Computed values

- ZrIrCoAl in F-43m, -1.2% biaxial strain in the (001) plane: MACE-MPA-0 (machine-learned potential) (remark: without LO-TO splitting) top optical phonon 292 cm⁻¹